First-principles data

We ran DFT (r2SCAN) on Sr3FeVReO9 [P-3m1] and found that its transparency bandwidth above the lowest plasmon energy is 0.45 eV, its bandwidth of hyperbolic dispersion is 0.08 eV, its chroma C* is 12, its CIELAB L* is 39, its redness (a*) is -8 and its b* value is -9.
When orthorhombic Bi3Na [Pmmm, orthorhombic] is calculated with DFT (r2SCAN), the transparency bandwidth above the lowest plasmon energy is 0.07 eV, the bandwidth of hyperbolic dispersion is 0.08 eV, the chroma C* is 2, the CIELAB L* is 89, the redness (a*) is 0.00 and the b* value is -2.
When monoclinic CuLi3S8 [C2/m, monoclinic] is calculated with DFT (r2SCAN), the transparency bandwidth above the lowest plasmon energy is 0.00 eV, the bandwidth of hyperbolic dispersion is 0.35 eV, the chroma C* is 6, the CIELAB L* is 62, the redness (a*) is -1 and the b* value is 6.
When cubic LiO2Ti [Fd-3m, cubic] is calculated with DFT (r2SCAN), the transparency bandwidth above the lowest plasmon energy is 2.21 eV, the chroma C* is 66, the CIELAB L* is 47, the redness (a*) is 54, the b* value is 38 and the minimum ħω_p over polarizations is 1.18 eV.
When Sc3Se4 [Cmmm] is calculated with r2SCAN+rVV10, the transparency bandwidth above the lowest plasmon energy is 0.08 eV, the bandwidth of hyperbolic dispersion is 0.04 eV, the chroma C* is 9, the CIELAB L* is 59, the redness (a*) is -4 and the b* value is -8.
We ran r2SCAN+rVV10 on trigonal In2Se3Sn [P-3m1, trigonal] and found that its transparency bandwidth above the lowest plasmon energy is 0.00 eV, its bandwidth of hyperbolic dispersion is 0.00 eV, its chroma C* is 10, its CIELAB L* is 71, its redness (a*) is -4 and its b* value is -9.
When Hf2CCl2 [P-3m1] is calculated with DFT (r2SCAN), the transparency bandwidth above the lowest plasmon energy is 0.00 eV, the bandwidth of hyperbolic dispersion is 1.00 eV, the chroma C* is 25, the CIELAB L* is 71, the redness (a*) is 5 and the b* value is 25.
We ran DFT (r2SCAN) on cubic LuNi2O4 [Fd-3m, cubic] and found that its transparency bandwidth above the lowest plasmon energy is 0.33 eV, its bandwidth of hyperbolic dispersion is 0.00 eV, its chroma C* is 5, its CIELAB L* is 46, its redness (a*) is -3 and its b* value is -4.